Calculated properties

- Ba$_2$Pd$_3$CuGe$_4$ in P$\bar{4}$m2: r2SCAN reflectivity at 450 nm 36 %, reflectivity at 550 nm 61 %, reflectivity at 633 nm 67 %, reflectivity at 650 nm 67 %
- YUPt$_6$ in P4/mmm: r2SCAN volume 17.5 Å^3/atom
- TaNbPd in I4mm: r2SCAN volume 16.8 Å^3/atom
- Cs3TaS4 in Pnma: HSE06 theoretical direct band gap 3.93 eV, theoretical E$_g$^SOC 3.91 eV, theoretical lowest direct energy gap with spin–orbit effects 3.91 eV
- Cu$_2$AuGa in I$\bar{4}$m2: r2SCAN real relative permittivity (n² − k²) at 633 nm -14, imaginary permittivity ε″ at 633 nm 9.8
- TbAgTe$_2$ in P$\bar{4}$2$_1$m: r2SCAN+rVV10 modulus of rigidity 23.3 GPa, Young modulus 60.1 GPa, ν 0.29, density 7.39 g cm⁻³, inverse volume compressibility 47.3 GPa, universal anisotropy index A^U 0.78
- RbLiHgS$_2$ in I$\bar{4}$m2: r2SCAN+rVV10 hole effective mass in the ab plane 2.1 m_e, hole eff. mass (c direction) 0.37 m_e
- C6H6AgClO4 in Cmcm: r2SCAN+rVV10 n(Ag 4d) per atom summed over filled states 9.9, band center ε_4d − E$_{VBM}$ of occupied Ag states -1.82 eV, n(H 1s) per atom summed over filled states 0.7, band center ε_1s − E$_{VBM}$ of occupied H states -5.40 eV, n(C 2p) per atom summed over filled states 2.9, band center ε_2p − E$_{VBM}$ of occupied C states -4.31 eV